At the PET-OMat-S (machine-learned potential) level, VFeSb in F4̄3m, cubic (on the lattice of NbFeSb) shows a lowest Γ-point phonon frequency excluding acoustic modes (imaginary reported as negative) of 179.8 cm^-1.
At the PBEsol level, InSc3N4 in P-6m2 shows a density of 4.681 g cm⁻³, an average nearest-neighbour interatomic distance of 2.141 Å, a lattice constant a of 3.708 Å, a unit-cell parameter c of 9.106 Å and a mean distance d_avg of the 4 nearest atoms from the Sc site of 2.161 Å.
At the LDA level, ceria (CeO₂) shows a lattice constant a of 5.363 Å, a density of 7.412 g cm⁻³, an average nearest-neighbour interatomic distance of 2.322 Å and a smallest separation between any cerium atom and another atom of 2.322 Å. Experiment gives CeO2 (Fm-3m) a = 5.411 Å (fluorite, powder, after six TPR/OSC redox cycles, XRD) and a density of 7.22 g/cm³.
At the PET-OMat-S (machine-learned potential) level, Zr₂GeSi₃ in C2, monoclinic shows a ΔEf of -0.55 eV atom⁻¹.
At the PBE level, NbNO in I4₁md, tetragonal (+3% biaxial strain in the (001) plane) shows a strain-induced change in total energy of 24.84 meV atom⁻¹ and a ⟨σ∥⟩ (tension positive) of 9.858 GPa.
According to PBE, Bi₂SbSe₃ in P3̄m1, trigonal (remark: doubtful) has a N(EF) of 0.483 states/eV per atom.
At the HSE06 level, In₃Sc₅N₈ in P3m1, trigonal (on the lattice of In3Ga5N8) shows a calculated direct gap Eg,dir of 2.340 eV.
According to r2SCAN+rVV10, ZnCdPbO₃ in P4mm, tetragonal (at 1.5 GPa) has a density of electronic states g(E) within roughly 0.4 eV on either side of the Fermi level of 0.042 states/eV per atom.
At the LAK level, RuNi in R3̄m, rhombohedral (+1% biaxial strain in the (0001) plane) shows a calculated bandgap energy of 0.00 eV.
According to WC, PdNi₃Si₄ in Pm, monoclinic (-0.75% biaxial strain in the (001) plane) has a density of electronic states g(E) within roughly 0.2 eV on either side of the Fermi level of 0.266 states/eV per atom.
At the PBEsol level, HfAuGe in P6̄2m, hexagonal (at 2 GPa) shows a lattice constant a of 6.776 Å, a unit-cell parameter c of 3.952 Å, a density of 14.20 g cm⁻³, an average nearest-neighbour interatomic distance of 2.624 Å and a mean distance d_avg of the 12 nearest atoms from the Au site of 2.919 Å.
At the PBEsol level, CaCd9Co2 in P6/mmm shows a density of electronic states g(E) within roughly 0.4 eV on either side of the Fermi level of 0.665 states/eV per atom, a spin polarization around the Fermi energy of -48.00 % and a largest atomic spin magnetic moment of 1.336 μ_B.